DFT results

Within r2SCAN molecular dynamics, one impact of a neutral 25 eV C atom on reconstructed bare β-Si$_{3}$N$_{4}$(0001) (normally incident, aimed 1.78 Å from N at depth 0.8 Å and 0.46 Å from Si at depth 1.9 Å, substrate temperature 0 K, depths relative to the highest substrate atom, negative above it) (remark: one trajectory, not a mean) is found to have a kinetic energy of the projectile at t = 0.4 fs of 25.25 eV, a kinetic energy of the projectile at t = 3.6 fs of 25.56 eV, a kinetic energy of the projectile at t = 6.7 fs of 25.83 eV, a kinetic energy of the projectile at t = 9.8 fs of 24.86 eV, a kinetic energy of the projectile at t = 13.4 fs of 8.87 eV and a kinetic energy of the projectile at t = 14.5 fs of 3.00 eV. Within r2SCAN molecular dynamics, one impact of a neutral 5 eV Cl atom on a-SiO$_{2}$ surface at a free OH coverage of 1.4 per nm² (normally incident, aimed 0.34 Å from O at depth 0.6 Å and 1.46 Å from Si at depth 1.2 Å, substrate temperature 0 K, depths relative to the highest substrate atom, negative above it) (remark: the total energy wasn't well conserved; one trajectory, not a mean; a learned potential made the glass) is found to have a kinetic energy of the projectile at t = 1.3 fs of 5.07 eV, a kinetic energy of the projectile at t = 13.3 fs of 5.17 eV, a kinetic energy of the projectile at t = 25.3 fs of 4.76 eV, a kinetic energy of the projectile at t = 35.8 fs of 2.28 eV, a kinetic energy of the projectile at t = 41.8 fs of 1.15 eV and a kinetic energy of the projectile at t = 71.8 fs of 0.62 eV. Within r2SCAN molecular dynamics, one impact of a neutral 25 eV F atom on bare Ru(0001) (incident along the normal, on a line that passes 0.77 Å from Ru at the top and 1.30 Å from Ru 2.0 Å below the top, slab at 0 K, depths below the host's highest atom, negative above it) (remark: one trajectory, not a mean) is found to have a kinetic energy of the projectile at t = 0.5 fs of 27.14 eV, a kinetic energy of the projectile at t = 4.3 fs of 28.44 eV, a kinetic energy of the projectile at t = 8 fs of 28.28 eV, a kinetic energy of the projectile at t = 12.9 fs of 9.46 eV, a kinetic energy of the projectile at t = 18.4 fs of 16.90 eV and a kinetic energy of the projectile at t = 23.4 fs of 14.79 eV. One impact of a neutral 25 eV Ar atom on bare MgO(100) (incident along the normal, aimed at a point 0.1 Å from the highest atom, which is O, on a line that passes 0.09 Å from O at the top and 0.10 Å from Mg 2.1 Å below the top, slab at 0 K, at the moment of the greatest force on the projectile) was studied in r2SCAN molecular dynamics (remark: the total energy wasn't well conserved; one trajectory, not a mean), where its projectile's kinetic energy equals 11.74 eV.